Computed values

Formula; Space group; Case; Method; Remark; Result
cubic Al3Sc; Pm-3m, no. 221; randomly placed Cl atoms on Al sites, Al-site fraction 4%, overall site fraction 2.9/100; GGA-PBEsol; -; "mass density 3.07 g/cm^3; volume change relative to the perfect crystal with the same number of lattice sites (uncertainty at least 0.5 percentage points) 1.2 %"
m-HfO2 (space group P21/c) with substitutional La at 12.5% of cation sites and F at 6.25% of anion sites; -; cell and ions relaxed to zero stress, single Hf28La4O60F4 SQS cell; r2SCAN+rVV10; -; "ρ 9.487 g/cm^3; effective frequency of the polar lattice vibrations 311 cm-1"
La/P co-doped tetragonal HfO2 (P42/nmc) with 3.12% La and 3.12% P on the cation sites; -; cell and ions relaxed to zero stress, single Hf30LaPO64 SQS cell; r2SCAN+rVV10; the tetragonal cell is distorted, and is tetragonal only on average; "ρ 10.173 g/cm^3; effective frequency of the polar lattice vibrations 207 cm-1"
t-phase HfO2 (P42/nmc) doped with 3.12% Y (cation-site basis) and 1.56% H (anion-site basis); -; cell and ions relaxed to zero stress, single Hf31YO63H SQS cell; r2SCAN+rVV10; -; "ρ 10.406 g/cm^3; effective frequency of the polar lattice vibrations 137 cm-1"
La2Hf2O7 in the amorphous state; -; cell size: 110 atoms, number of cells: 5; r2SCAN+rVV10; a learned potential made the glass; density 7.75 g/cm³
monoclinic Hf0.5Zr0.5O2 of space group P21/c doped with Al (3.12% of cation sites) and Gd (3.12% of cation sites), compensated by vacancies on 1.56% of O sites; -; cell and ions relaxed to zero stress, single Hf15Zr15AlGdO63 SQS cell; r2SCAN+rVV10; -; "ρ 7.851 g/cm^3; effective frequency of the polar lattice vibrations 343 cm-1"
polar o-Hf0.5Zr0.5O2 co-doped with cation-site Ta (12.5%) and anion-site N (6.25%); -; cell and ions relaxed to zero stress, single Hf14Zr14Ta4O60N4 SQS cell; r2SCAN+rVV10; -; "ρ 8.617 g/cm^3; effective frequency of the polar lattice vibrations 311 cm-1"
cubic RuAl; Pm-3m, no. 221; randomly placed Ar atoms on Ru sites, Ru-site fraction 6%, overall site fraction 2.8/100; GGA-PBEsol; -; "mass density 7.64 g/cm^3; volume change relative to the perfect crystal with the same number of lattice sites (uncertainty at least 0.5 percentage points) 2.6 %"
o-HfO2 (Pca2_1) anion-doped with Se on 1.56% of the anion sublattice; -; unstrained Hf32O63Se supercell; r2SCAN+rVV10; -; "ρ 10.537 g/cm^3; effective frequency of the polar lattice vibrations 304 cm-1"
Sr/Nb co-doped tetragonal ZrO2 (P42/nmc) with 6.25% Sr and 12.5% Nb on the cation sites; -; cell and ions relaxed to zero stress, single Zr26Nb4Sr2O64 SQS cell; r2SCAN+rVV10; the tetragonal cell is distorted, and is tetragonal only on average; "ρ 5.906 g/cm^3; effective frequency of the polar lattice vibrations 230 cm-1"
solid Al2(C4H11OSi)2(CH2SiMe3)4 (C4H11OSi has SMILES C[Si](C)(C)C[O-], CH2SiMe3 has SMILES C[Si](C)(C)[CH2-]); -; molecular crystal, sp. gr. P-1, Z(primitive) = 2, assumed isotypic with the Ga analogue; rev-vdW-DF2; -; "mass density 1.031 g/cm^3; wavenumber of the softest optical mode at Γ 19 cm-1"
tetragonal Zr2Si; I4/mcm, no. 140; randomly placed Zr atoms on Si sites, Si-site fraction 19%, overall site fraction 6.2/100; GGA-PBEsol; -; "mass density 6.30 g/cm^3; volume change relative to the perfect crystal with the same number of lattice sites (uncertainty at least 0.5 percentage points) 3.4 %"
solid C12H28GeN2S2Te (SMILES CN(C)CC(C)(C)[S][Ge]1([Te-])[S]C(C)(C)C[N+]1(C)C); -; molecular crystal, space group P21/c, 4 formula units per primitive cell; rev-vdW-DF2; -; "mass density 1.735 g/cm^3; lattice parameter (unique axis) 19.292 Å"